Computed values

rhodium monosilicide (RhSi) (space group Pnma), free-standing [100] NW (diameter 0.61 nm), 12 atoms per repeat, as Rh6Si6
functional: PBEsol + non-self-consistent spin-orbit coupling on rescaled r2SCAN geometries
remark: functionals differ widely on its moments
N(EF): 0.911 states/(eV atom)

CH3CH2I(ad) on an Ir(111) slab preloaded with 1.9 C5H4Et groups per nm², 1.61 nm² cell
functional: rev-vdW-DF2
remark: this method missed its lab check on clean surfaces; the clean surface's cell may differ in width
change in adsorbate binding energy from the clean surface (positive = weakened, negative = strengthened): 0.24 eV

hydroxylated α-Al2O3(0001), with 15.3 bridging OH per nm², C atom (in a molecule with no bond to the surface; bonded to 2 H, C and Ru; one of 2 alike) of intact adsorbed (2,4-dimethylpentadienyl)(ethylcyclopentadienyl)ruthenium, coverage 0.73 per nm²
functional: r2SCAN ΔSCF on r2SCAN+rVV10 geometries
remark: not checked against measurements
core-level C 1s binding-energy shift (relative to C bonded to 2 H, C and Ru in gaseous Ru(EtCp)(dmpd)): -1.03 eV
initial-state part of the C 1s shift (relative to C bonded to 2 H, C and Ru in gaseous Ru(EtCp)(dmpd)): -0.25 eV
final-state (screening) part of the C 1s shift (relative to C bonded to 2 H, C and Ru in gaseous Ru(EtCp)(dmpd)): -0.78 eV

C₃≡Si• centre near the nitrided SiO2/4H-SiC interfaces on the polar faces, 0.7 Å into the 4H-SiC from interface 1, the Si face, (0001), of 4H-SiC against nitrided SiO2, total charge 0, reaction: Si-H + HCl → Si-Cl + H2
functional: HSE06 + transition-state theory with a kT/h prefactor
remark: one path at one site in one model; the products have a lower arrangement; not checked against measurements
log10 of the ZPE-corrected reverse rate constant in s⁻¹ at 125 °C: -2.0
log10 of the ZPE-corrected reverse rate constant in s⁻¹ at 400 °C: 4.3

gold (111) surface, bare before adsorption, with 4.6 × 10¹⁴ F atoms/cm² adsorbed, removal of one surface atom as AuF(g), 0.87 nm² cell
functional: r2SCAN+rVV10
remark: not checked against measurements; an upper bound
lowest-energy removal cost among the sites examined, any ligands taken off the surface: 3.94 eV

hydroxylated wurtzite ZnO(0001), with 5.6 bridging OH per nm², etch step *Zn + *OH + HI(g) → *Zn-I + H2O(g) (HI turning OH into H2O), 1.08 nm² cell
functional: HSE06-D3(BJ)//r2SCAN+rVV10
remark: not checked against measurements; a better way to the gas may need less; no saddle was found; the polar slab has an unscreened field
overall reaction barrier, taken as the greatest climb from any state to a later one on the energy profile including desorption: 1.10 eV

tungsten monocarbide (WC) (space group P-6m2), vacancy-assisted Re migration, on W's site, paired with a vacancy of W, rich limits set by the pure elements or spontaneous vacancies, ignoring other compounds
functional: RPBE on r2SCAN geometries
remark: the same calculation in r2SCAN missed its lab check; diffusion in real samples may be far faster
diffusion activation energy at the equilibrium vacancy concentration under W-rich conditions: 9.96 eV
diffusion activation energy at the equilibrium vacancy concentration under C-rich conditions: 9.55 eV

PtAl2 (space group Fm-3m), dissolved Rh, rich limits set by the pure elements or spontaneous vacancies, ignoring other compounds
functional: PBEsol on r2SCAN geometries
remark: the same calculation in r2SCAN missed its lab check
Q (V_Al mechanism, equilibrium, Pt-rich, from the most stable site): 2.34 eV
equilibrium Ea for Al-vacancy-assisted diffusion from the ground-state site, Al-rich: 6.88 eV

the reaction CH2C(O)CHC(CH2)O* + O* → CH2C(O)CHC(CH)O* + OH* on Rh(100)
functional: optB88-vdW//rev-vdW-DF2
remark: not checked against measurements
reaction energy with each species adsorbed separately: 0.25 eV

bixbyite indium sesquioxide (space group Ia-3), N–Sn defect pair (NO–SnIn), charge 0, C1 symmetry
functional: RPBE at r2SCAN's lattice
d(N–Sn) at the defect: 2.071 Å

Hf0.5Zr0.5O2 in the tetragonal P42/nmc phase with 12.5% scandium and 6.25% molybdenum substitution on the cation sublattice, stress-free, one quasi-random Hf13Zr13Sc4Mo2O64 cell
functional: LDA
remark: the same calculation in r2SCAN+rVV10 missed its lab check
E − E_Pca2_1: 6.1 meV per formula unit

reaction Al(N(CH3)2)3* → Al(N(CH3)2)2* + N(CH3)2* on Al-terminated RuAl(100) precovered with 2.5 (Cp) per nm², 1.61 nm² cell
functional: rev-vdW-DF2
remark: this method missed its lab check on clean surfaces' barriers
intrinsic activation energy of the surface step, from the adsorbed reactant: 0.90 eV

hafnium(IV) carbide (HfC) (space group Fm-3m), vacancy-assisted Ir migration, on C's site, paired with a vacancy of C
functional: optB86b-vdW on r2SCAN geometries
remark: not checked against measurements; activation energies built on it missed their lab check
migration barrier in all three dimensions: 3.36 eV
highest transition-state energy among the impurity hops, referenced to the ground-state impurity–vacancy complex: 1.42 eV

amorphous Ga-Zn oxide (Ga:Zn = 2:1), Zn atom (bonded to 4 O; to 3 O without the defect; 3.99 Å from the defect) at an O vacancy with one H 4.1 Å away (charge -1; as H on metal; the missing O was bonded to 2 Ga and 1 Zn; the metals nearest to the vacant site are Zn at 1.3 Å, Ga at 1.4 Å, Ga at 2.5 Å, Ga at 3.3 Å and Ga at 3.7 Å)
functional: LAK on r2SCAN geometries
remark: such values missed their lab check; a learned potential made the glass; metals trap two of the electrons; includes a lasting rearrangement of the glass
C_Q (e²qQ/h) of ⁶⁷Zn: 52.8 MHz

beta-gallia (space group C2/m), substitutional Be impurity at the Ga site (BeGa), charge +1, spin 1, on the Ga site with 4 O at a mean 1.84 Å, about C1 symmetry, nucleus: Ga with 4 O at 1.81 to 1.93 Å, 3.37 Å from the atom with the most spin
functional: r2SCAN on HSE06 geometries
remark: a lower, rearranged state exists
⁶⁹Ga quadrupole coupling constant: 27.9 MHz
Voronoi atomic spin population ρ: -0.007 electrons

GaAs (F-43m) with P on 3.12% of the As sites (6.9×10²⁰ cm⁻³), periodic array of neutral dopants, at the undoped r2SCAN lattice, no spin-orbit coupling
functional: TASK on r2SCAN geometries
remark: not checked against measurements
Ec(L) − E_CBM in the undoped host: 0.337 eV
doping-induced shift of the L valley relative to the conduction band edge: -0.007 eV